Q: What does transition-state theory on r2SCAN+rVV10 give for the reaction SiCl2(g) + H* → SiHCl2* (insertion in a surface bond) at a surface Si atom on H-terminated Si(001)-(2×1) with one subsurface C atom directly below the reaction site (periodic surface cell, 2.36 nm²) (remark: not checked against measurements)?
A: The log10 k (s⁻¹) for barrier crossing from the adsorbed state, 800 °C is 10.4 and the log10 k (s⁻¹) for barrier crossing from the adsorbed state, 1000 °C is 10.7.

Task: estimate the transition-state theory on r2SCAN+rVV10 result for the reaction Hf-O-H* + SiCl4 → Hf-O-SiCl3* + HCl (next cycle's ligand exchange; following O-H* + HfCl4 → O-HfCl3* + HCl and then O-HfCl3* + H2O → O-HfCl2(OH)* + HCl and then O-HfCl2(OH)* + H2O → O-HfCl(OH)2* + HCl and then O-HfCl(OH)2* + H2O → O-Hf(OH)3* + HCl; the grafted Hf is bonded to one O and one OH of the surface) on alpha-cristobalite SiO₂ (101) surface, single silanol coverage 4.9 /nm² (periodic surface cell, 1.63 nm²) (remark: this method missed its lab check on barriers).
Answer: base-10 logarithm of the rate constant (s⁻¹) at 300 °C, with an intermediate as the initial state 4.4 and base-10 logarithm of the rate constant (s⁻¹) at 400 °C, with an intermediate as the initial state 5.6

Task: estimate the transition-state theory on HSE06-D3(BJ)//r2SCAN+rVV10 with a CCSD(T) cluster correction result for the etch step (*Si)SiHCl2 + HF(g) + H2O(g) → *SiH + H2O(g) + SiHCl2F(g) (HF breaking the last Si-Si back bond, with H2O as the proton's relay) on Si(111) surface with each topmost Si atom bonded to one H atom (supercell cross-section 1.15 nm²) (remark: r2SCAN+rVV10 missed its lab check on barriers; a lower path may exist).
Answer: log₁₀ of the surface reaction rate constant k (s⁻¹) from the adsorbed state at 25 °C -27.5, log₁₀ of the surface reaction rate constant k (s⁻¹) from the adsorbed state at 250 °C -11.2 and log₁₀ of the surface reaction rate constant k (s⁻¹) from the adsorbed state at 600 °C -2.6

Task: estimate the transition-state theory on ωB97M-V//r2SCAN+rVV10 with a CCSD(T) cluster correction result for the reaction H2O(g) → OH* + H* (dissociative adsorption; OH goes to the Si atom and H to the Ge atom) at the two atoms of one dimer (bare Si and bare Ge) on Si(001)-(2×1):H surface, apart from the reacting sites (periodic surface cell, 2.36 nm²) (remark: r2SCAN+rVV10 missed its lab check on barriers).
Answer: log10 k (s⁻¹) for barrier crossing from the adsorbed state, 800 °C 10.8 and log10 k (s⁻¹) for barrier crossing from the adsorbed state, 1000 °C 11.0

Q: What does transition-state theory on r2SCAN+rVV10 give for the reaction H2S → SH* + H* (dissociative adsorption) on (110) face of molybdenum with 0.5 monolayer of atomic oxygen in a (2×1) superstructure on threefold-coordinated hollow sites (periodic surface cell, 1.12 nm²) (remark: this method missed its lab check on barriers)?
A: The log10 k (s⁻¹) for barrier crossing from the adsorbed state, 100 °C is 10.9, the log10 k (s⁻¹) for barrier crossing from the adsorbed state, 200 °C is 11.2, the log10 k (s⁻¹) for barrier crossing from the adsorbed state, 300 °C is 11.5 and the log10 k (s⁻¹) for barrier crossing from the adsorbed state, 400 °C is 11.6.

Task: estimate the transition-state theory on rev-vdW-DF2//r2SCAN+rVV10 result for the etch step *WI3 + *I → WI4(g) (the W is an adatom, and takes I from the terrace) on W(110) with 3.5 I per nm² on its terrace (1.13 nm² cell) (remark: not checked against measurements; other bonds change too; the products lie above the transition state).
Answer: log10(k/s⁻¹) for barrier crossing at 25 °C 7.4, log10(k/s⁻¹) for barrier crossing at 250 °C 9.6 and log10(k/s⁻¹) for barrier crossing at 600 °C 10.7

Q: What does transition-state theory on r2SCAN+rVV10 give for the reaction N-H* + AlMe2(OiPr) → N-AlMe(OiPr)* + CH4 (first ligand exchange) on AlN(10-10), with one NH2 on each top Al and one H on each top N (0.93 nm² cell) (remark: this method missed its lab check on barriers; a higher saddle may lie on the way; other bonds change too)?
A: The log10 k (s⁻¹) for barrier crossing from the adsorbed state, 100 °C is -2.2, the log10 k (s⁻¹) for barrier crossing from the adsorbed state, 200 °C is 0.9, the log10 k (s⁻¹) for barrier crossing from the adsorbed state, 300 °C is 2.9 and the log10 k (s⁻¹) for barrier crossing from the adsorbed state, 400 °C is 4.2.

Task: estimate the transition-state theory on ωB97M-V//r2SCAN+rVV10 result for the reaction GeH2(g) + H* → GeH3* (insertion in a surface bond) at a surface Ge atom on H-covered Ge(110) (1.36 nm² cell) (remark: not checked against measurements).
Answer: log10 k (s⁻¹) for barrier crossing from the adsorbed state, 300 °C 11.5, log10 k (s⁻¹) for barrier crossing from the adsorbed state, 400 °C 11.8 and log10 k (s⁻¹) for barrier crossing from the adsorbed state, 500 °C 12.0

Q: What does transition-state theory on rev-vdW-DF2//r2SCAN+rVV10 give for the etch step *ReF3 + *F → ReF4(g) (the Re is an adatom, and takes F from the terrace) on (0001) surface of rhenium carrying 8.6 F per nm² on the terrace (1.05 nm^2 surface supercell) (remark: not checked against measurements; its electronic state is in doubt; the products lie above the transition state)?
A: The log10(k/s⁻¹) for barrier crossing at 25 °C is 5.6, the log10(k/s⁻¹) for barrier crossing at 250 °C is 8.7 and the log10(k/s⁻¹) for barrier crossing at 600 °C is 10.4.

Q: What does transition-state theory on HSE06-D3(BJ)//r2SCAN+rVV10 give for the reaction O-Sn(iPr)(NMe2)2* + H2O → O-Sn(iPr)(NMe2)(OH)* + HNMe2 (co-reactant's ligand exchange; following O-H* + Sn(iPr)(NMe2)3 → O-Sn(iPr)(NMe2)2* + HNMe2; the grafted Sn is bonded to two O of the surface) on amorphous InGaZnO4 with 6.9 OH per nm² (1.16 nm² cell) (remark: r2SCAN+rVV10 missed its lab check on barriers; one patch of a glass that a learned potential made)?
A: The log10 k (s⁻¹) for barrier crossing from the adsorbed state, 300 °C is 6.3 and the log10 k (s⁻¹) for barrier crossing from the adsorbed state, 400 °C is 7.3.

Q: What does transition-state theory on ωB97M-V//r2SCAN+rVV10 give for the reaction O-H* + Ta(NtBu)(NEt2)3 → O-Ta(NtBu)(NEt2)2* + HNEt2 (first ligand exchange) on hydroxylated hexagonal La₂O₃(0001) surface with 10.0 OH/nm² (periodic surface cell, 1.20 nm²) (remark: r2SCAN+rVV10 missed its lab check on barriers; crowded by its periodic images)?
A: The log10 k (s⁻¹) for barrier crossing from the adsorbed state, 100 °C is 7.4, the log10 k (s⁻¹) for barrier crossing from the adsorbed state, 200 °C is 8.5, the log10 k (s⁻¹) for barrier crossing from the adsorbed state, 300 °C is 9.2 and the log10 k (s⁻¹) for barrier crossing from the adsorbed state, 400 °C is 9.7.

Q: What does transition-state theory on rev-vdW-DF2//r2SCAN+rVV10 give for the etch step *IrF3 + *F → IrF4(g) (the Ir is an adatom, and takes F from the terrace) on Ir(111) with 3.9 F per nm² on its terrace (1.02 nm² cell) (remark: not checked against measurements; a higher saddle may lie on the way; a structure isn't fully relaxed; the products lie above the transition state)?
A: The log10(k/s⁻¹) for barrier crossing at 25 °C is -0.9, the log10(k/s⁻¹) for barrier crossing at 250 °C is 4.8 and the log10(k/s⁻¹) for barrier crossing at 600 °C is 7.9.

Q: What does transition-state theory on HSE06-D3(BJ)//r2SCAN+rVV10 with a ωB97M-V cluster correction give for the etch step (*N)2(*NH)SiF + HF(g) + NH3(g) → (*N)2SiF2···*NH2 + NH3(g) (HF adding across the Si-N back bond (to *NH), with NH3 as the proton's relay) on F/NH-terminated β-Si₃N₄(0001) (6.0 F/nm², 6.0 NH/nm²) (supercell cross-section 1.50 nm²) (remark: r2SCAN+rVV10 missed its lab check on barriers; the products lie above the transition state)?
A: The log₁₀ of the surface reaction rate constant k (s⁻¹) from the adsorbed state at 25 °C is -9.9, the log₁₀ of the surface reaction rate constant k (s⁻¹) from the adsorbed state at 250 °C is -0.9 and the log₁₀ of the surface reaction rate constant k (s⁻¹) from the adsorbed state at 600 °C is 3.8.

Q: What does transition-state theory on RPBE//r2SCAN+rVV10 give for the etch step *NbO + *F → NbOF(g) (the Nb is an adatom, and takes F from the terrace) on (110) surface of niobium carrying 0.8 F per nm² on the terrace (1.23 nm^2 surface supercell) (remark: not checked against measurements; its electronic state is in doubt; the products lie above the transition state)?
A: The log10(k/s⁻¹) for barrier crossing at 25 °C is 0.6, the log10(k/s⁻¹) for barrier crossing at 250 °C is 5.9 and the log10(k/s⁻¹) for barrier crossing at 600 °C is 8.7.

Q: What does transition-state theory on ωB97M-V//r2SCAN+rVV10 give for the reaction O-H* + (O)2Hf(C5H5)(NMe2)* → (O)3Hf(C5H5)* + HNMe2 (later ligand exchange; following O-H* + HfCp(NMe2)3 → O-Hf(C5H5)(NMe2)2* + HNMe2 and then O-H* + O-Hf(C5H5)(NMe2)2* → (O)2Hf(C5H5)(NMe2)* + HNMe2; the grafted Hf is bonded to three O of the surface) on hydroxylated (1̄11) surface of monoclinic HfO₂, bearing 2.3 terminal and 2.3 bridging OH groups per square nanometre (periodic surface cell, 1.31 nm²) (remark: r2SCAN+rVV10 missed its lab check on barriers; the products lie above the transition state)?
A: The log10(k/s⁻¹) at 100 °C is -5.9, the log10(k/s⁻¹) at 200 °C is -1.9, the log10(k/s⁻¹) at 300 °C is 0.7 and the log10(k/s⁻¹) at 400 °C is 2.6.

Task: estimate the transition-state theory on RPBE//r2SCAN+rVV10 result for the reaction Sn (second layer) + Si (top layer) → Sn (top layer) + Si (second layer) (direct exchange between the top two layers; the two bonded atoms swap places directly, with no adatom or vacancy to help) on clean Si(001)-2×1 (2.36 nm² cell) (remark: not checked against measurements; a bare dimer is flat rather than buckled in some state; its electronic state is in doubt).
Answer: log10(k/s⁻¹) at 400 °C 6.9, log10(k/s⁻¹) at 600 °C 8.4, log10(k/s⁻¹) at 800 °C 9.3 and log10(k/s⁻¹) at 1000 °C 10.0